First-principles data

1. SiO2 on Si(001), O atom (bonded to 2 Si at 1.60 to 1.63 Å with an angle of 158°; 3.5 Å from the defect's centre; 1.0 Å into the Si from the interface) at a Si dangling bond (backed by three Si, a model of the Pb1 centre) with added O (charge 0; spin moment 1 μB; 0.6 Å into the Si from the interface) in a stack: HSE06 ΔSCF (remark: atoms' shifts narrowly missed their lab check; one small model of the interface; the mean of any spin-split line; the defect has rebonded away from its first site; includes this model's interface dipole) O 1s binding energy shift relative to the average inside the defect-free amorphous SiO2 -1.51 eV
2. monoclinic HfO2(001) film on an amorphous SiO2 substrate, O atom (bonded to 2 Si at 1.62 to 1.65 Å with an angle of 119°; 5.2 Å from the defect's centre; 1.2 Å into the amorphous SiO2 from the interface) at an O vacancy (charge -2; 2.5 Å into the monoclinic HfO2 from the interface) in a stack: PBEsol ΔSCF on HSE06 geometries (remark: atoms' shifts narrowly missed their lab check; one small model of the interface; includes this model's interface dipole) O 1s XPS peak shift on the binding-energy scale, measured from the mean position inside the defect-free monoclinic-phase HfO2 0.82 eV, initial-state O 1s binding-energy shift with respect to the mean peak position inside the monoclinic HfO2 without the defect -0.40 eV, final-state relaxation contribution to the O 1s BE shift relative to the average for atoms inside pristine monoclinic HfO2 1.22 eV